Formula, Symmetry, Method, Result, measured
CuTi4Se8, P-3m1, PBEsol, calculated density 5.77 g/cm3; decomposition energy (negative if stable) 0 meV per atom; electronic DOS g(EF) 0.44 per eV per atom, -
NaCl-type cesium iodide, -, r2SCAN+rVV10, calculated density 3.82 g/cm3; cohesive energy Ec 2.88 eV per atom, "CsI (Pm-3m): density = 4.51 g/cm³ (298 K, unactivated), cohesive energy = 128.3 kcal/mol (298 K)"
TlBi2F7, "P21/c, #14", r2SCAN+rVV10, calculated density 7.64 g/cm3; decomposition energy (negative if stable) 59 meV per atom; cohesive energy Ec 3.83 eV per atom, -
K3HSe2O8, C2/c, r²SCAN, calculated density 3.11 g/cm3; decomposition energy (negative if stable) -3 meV per atom; cohesive energy Ec 3.71 eV per atom, -
cesium hexachlorotechnetate, "Fm-3m, #225", r²SCAN, calculated density 3.45 g/cm3; decomposition energy (negative if stable) -181 meV per atom; cohesive energy Ec 3.44 eV per atom, -
Li5Ni2Fe5O12, "P2/m, #10", r2SCAN+U, calculated density 4.73 g/cm3; decomposition energy (negative if stable) 28 meV per atom, -
Rb2MoS4, Pnma, r2SCAN+rVV10, calculated density 3.18 g/cm3; decomposition energy (negative if stable) -55 meV per atom; cohesive energy Ec 3.99 eV per atom, -
double perovskite Ba2YSbO6, -, r²SCAN, calculated density 6.44 g/cm3; decomposition energy (negative if stable) -110 meV per atom; cohesive energy Ec 5.73 eV per atom, -
half-Heusler ZrNiSn, F-43m, r²SCAN, calculated density 7.81 g/cm3; decomposition energy (negative if stable) -204 meV per atom; cohesive energy Ec 5.29 eV per atom, "density = 7.81 g/cm³ (MgAgAs type, X-ray density, X-ray powder diffraction)"
spinel MnV2O4, -, r²SCAN, calculated density 4.83 g/cm3; decomposition energy (negative if stable) -36 meV per atom; cohesive energy Ec 5.90 eV per atom, "density = 4.76 g/cm³ (cubic spinel, pycnometry)"
ZrZnGa2, P4/mmm, r²SCAN, calculated density 7.44 g/cm3; decomposition energy (negative if stable) -12 meV per atom; cohesive energy Ec 3.74 eV per atom; electronic DOS g(EF) 0.22 per eV per atom, -
orthorhombic MgGeN2, Pna21, r²SCAN, calculated density 4.42 g/cm3; decomposition energy (negative if stable) -255 meV per atom; cohesive energy Ec 4.53 eV per atom, "density = 4.41 g/cm³ (X-ray density, X-ray powder diffraction)"
Sc2TiRh5B2, P4/mbm, r²SCAN, calculated density 8.36 g/cm3; decomposition energy (negative if stable) -22 meV per atom; cohesive energy Ec 6.17 eV per atom; electronic DOS g(EF) 0.21 per eV per atom, -
MgHfN2, I41/amd, r²SCAN, calculated density 8.59 g/cm3; decomposition energy (negative if stable) -158 meV per atom; cohesive energy Ec 6.09 eV per atom, -
α-ferrous sulfate, -, r2SCAN+U, calculated density 3.61 g/cm3; decomposition energy (negative if stable) -64 meV per atom, "density = 3.65 g/cm³ (α, CrVO4 type, powder, X-ray density)"
Li9Mn10O20, "P1, #1", r2SCAN+U, calculated density 4.22 g/cm3; decomposition energy (negative if stable) 52 meV per atom, -
Sr3Al2O6, R-3, r²SCAN, calculated density 4.06 g/cm3; decomposition energy (negative if stable) 29 meV per atom; cohesive energy Ec 5.88 eV per atom, -
LiScSi2O6, C2/c, r²SCAN, calculated density 3.07 g/cm3; decomposition energy (negative if stable) -5 meV per atom; cohesive energy Ec 6.37 eV per atom, -
beta-Mn3Al9Si, -, r²SCAN, calculated density 3.91 g/cm3; decomposition energy (negative if stable) -19 meV per atom; cohesive energy Ec 3.83 eV per atom; electronic DOS g(EF) 0.38 per eV per atom, -
PrFe4As12, "Im-3, #204", r²SCAN, calculated density 7.34 g/cm3; decomposition energy (negative if stable) -5 meV per atom; electronic DOS g(EF) 0.33 per eV per atom, -
SrCu2Sn2, "C2/m, #12", r²SCAN, calculated density 6.72 g/cm3; decomposition energy (negative if stable) -2 meV per atom; cohesive energy Ec 3.60 eV per atom; electronic DOS g(EF) 0.37 per eV per atom, -
Al2TeSe2, "I41md, #109", r²SCAN, calculated density 3.90 g/cm3; decomposition energy (negative if stable) -21 meV per atom; cohesive energy Ec 3.78 eV per atom, -
SmFe2H6, R3m, r²SCAN, calculated density 6.44 g/cm3, -
NaV3O7, "C2, #5", r²SCAN, calculated density 3.47 g/cm3; decomposition energy (negative if stable) 15 meV per atom; cohesive energy Ec 5.74 eV per atom, -
RbCrV2O7, "P2/c, #13", r²SCAN, calculated density 4.24 g/cm3; decomposition energy (negative if stable) 4 meV per atom; cohesive energy Ec 5.56 eV per atom, -
BaAs2P, "P-1, #2", r2SCAN+rVV10, calculated density 5.01 g/cm3; decomposition energy (negative if stable) 30 meV per atom; cohesive energy Ec 3.76 eV per atom; electronic DOS g(EF) 0.05 per eV per atom, -
Mn5Ir, "Cmmm, #65", SCAN, calculated density 9.50 g/cm3; electronic DOS g(EF) 0.39 per eV per atom, -
NaOCN, Cm, r²SCAN, calculated density 1.96 g/cm3; decomposition energy (negative if stable) 78 meV per atom; cohesive energy Ec 5.12 eV per atom, -
ordered AlSb0.5P0.5, "I-42d, #122", r²SCAN, calculated density 3.49 g/cm3; decomposition energy (negative if stable) 39 meV per atom; cohesive energy Ec 3.75 eV per atom, -
Ti4GeN2, "Cmcm, #63", r²SCAN, calculated density 5.63 g/cm3; decomposition energy (negative if stable) 46 meV per atom; cohesive energy Ec 6.01 eV per atom; electronic DOS g(EF) 0.46 per eV per atom, -
Zn2SnSe4, "I-42m, #121", r²SCAN, calculated density 5.19 g/cm3; cohesive energy Ec 2.98 eV per atom, -
Ta4NbRe3, "Pmmm, #47", r²SCAN, calculated density 17.25 g/cm3; decomposition energy (negative if stable) 24 meV per atom; cohesive energy Ec 8.01 eV per atom; electronic DOS g(EF) 0.38 per eV per atom, -